| compound | symmetry | system | method | remark | result |
|---|---|---|---|---|---|
| ordered Zr0.5Ti0.5Si2 | F222 | +3% uniaxial strain along [001], other dimensions held | r2SCAN meta-GGA | - | density of states within about 0.2 eV of the Fermi energy 0.342 states/eV per atom |
| B2 TiCu | Pm-3m | started as P4/mmm | DFT (PBE) | doubtful | density of states within about 0.2 eV of the Fermi energy 0.758 states/eV per atom; spin polarization near the Fermi level -7.15 % |
| TaPtTe4 | P2/m | - | DFT-LDA | - | density of states within about 0.2 eV of the Fermi energy 0.614 states/eV per atom |
| CoSe | P6_3/mmc | - | DFT (PBEsol) | - | density of states within about 0.2 eV of the Fermi energy 0.921 states/eV per atom; average electron speed at the Fermi level 3.425 10⁵ m/s |
| Zr4NbN5 | R-3m | - | DFT (PBEsol) | - | density of states within about 0.2 eV of the Fermi energy 0.360 states/eV per atom |
| SrCu2O3 | Cmmm | at 3 GPa | DFT (PBEsol) | - | density of states within about 0.2 eV of the Fermi energy 0.305 states/eV per atom |
| Ga4N3P | P3m1 | -3% biaxial strain in the (10-10) plane | DFT (PBE) | - | density of states within about 0.2 eV of the Fermi energy 0.048 states/eV per atom; E(ε) − E(0) 22.10 meV/atom; avg. in-plane stress (+ = tension) -8.632 GPa |
| CoAgB2 | Amm2 | - | DFT-LDA | - | density of states within about 0.2 eV of the Fermi energy 0.445 states/eV per atom; average electron speed at the Fermi level 2.789 10⁵ m/s |
| Pb2CGe | P-6m2 | - | rev-vdW-DF2 | - | density of states within about 0.2 eV of the Fermi energy 0.845 states/eV per atom |
| ordered Si1.5Ge0.5C | Imm2 | -3% biaxial strain in the (001) plane | r2SCAN meta-GGA | - | density of states within about 0.2 eV of the Fermi energy 0.125 states/eV per atom |
| NdVO3 | Pm-3m | at 6 GPa | DFT (PBEsol) | - | density of states within about 0.2 eV of the Fermi energy 1.455 states/eV per atom; spin polarization near the Fermi level 73.69 %; largest atomic spin magnetic moment 3.162 μ_B |
| Hf3Zr3C4 | P3m1 | on the lattice of Hf3Ti3C4 | DFT-LDA | - | density of states within about 0.2 eV of the Fermi energy 0.219 states/eV per atom |